Calculated properties

compound & case & functional & remark & thermochemical threshold at 0 K [eV] \\
\hline
gas-phase dissociative ionization e⁻ + AlMe3(thf) → AlMe3⁺ + THF + 2 e⁻ & thf: tetrahydrofuran & B2GP-PLYP-D3(BJ)//ωB97X-D3(BJ) & not checked against measurements & 9.83 \\
gas-phase dissociative ionization e⁻ + Rh(acac)(CO) → Rh(acac) + CO⁺ + 2 e⁻ & acac: acetylacetonato & B2GP-PLYP-D3(BJ)//ωB97X-D3(BJ) & not checked against measurements; a ground state's spin is unsure & 16.54 \\
electron-induced dipolar dissociation of gaseous HfCl(NH$_{2}$)$_{3}$ into HfCl(NH$_{2}$)$_{2}$⁺ and NH$_{2}$⁻ & - & r2SCAN-D4//ωB97X-D3(BJ) & not checked against measurements & 10.35 \\
dissociative electron attachment to gas-phase SbO$_{2}$F yielding F⁻ and SbO$_{2}$ & - & B2GP-PLYP-D3(BJ)//ωB97X-D3(BJ) & not checked against measurements & 0.40 \\
dissociative electron capture by gaseous Si(CF$_{3}$)Cl$_{3}$ to form the SiCl$_{3}$⁻ anion and neutral CF$_{3}$ & - & CCSD(T)//ωB97X-D3(BJ) & not checked against measurements & 0.76 \\
gas-phase dissociative ionization e⁻ + SiCl2(NCMe) → SiCl2 + MeCN⁺ + 2 e⁻ & NCMe: acetonitrile & r2SCAN-D4//ωB97X-D3(BJ) & not checked against measurements & 12.18 \\
dissociative electron capture by gaseous B$_{2}$(OH)$_{4}$ to form the HOBB(OH)$_{2}$⁻ anion and neutral OH & parent molecule: tetrahydroxydiboron & B2GP-PLYP-D3(BJ)//ωB97X-D3(BJ) & not checked against measurements; a ground state's spin is unsure & 6.25 \\
gas-phase dissociative ionization e⁻ + BBr3(OMe2) → BBr2(OMe2)⁺ + Br + 2 e⁻ & - & r2SCAN-D4//ωB97X-D3(BJ) & not checked against measurements & 9.38 \\
dissociative electron capture by gaseous Al(OH)$_{3}$ to form the Al(OH)$_{2}$⁻ anion and neutral OH & - & B2GP-PLYP-D3(BJ)//ωB97X-D3(BJ) & not checked against measurements & 4.16 \\
gas-phase dissociative electron attachment e⁻ + SnMe2Et → SnMeEt + CH3⁻ & - & B2GP-PLYP-D3(BJ)//ωB97X-D3(BJ) & not checked against measurements & 1.64 \\
dissociative electron attachment to gas-phase SbOBr$_{2}$ yielding O⁻ and SbBr$_{2}$ & - & PBE0-D3(BJ)//ωB97X-D3(BJ) & not checked against measurements & 1.53 \\
gas-phase ion-pair formation e⁻ + InMe2(OSiH3) → InMe(OSiH3)⁺ + CH3⁻ + e⁻ & - & ωB97M-V//ωB97X-D3(BJ) & not checked against measurements & 9.36 \\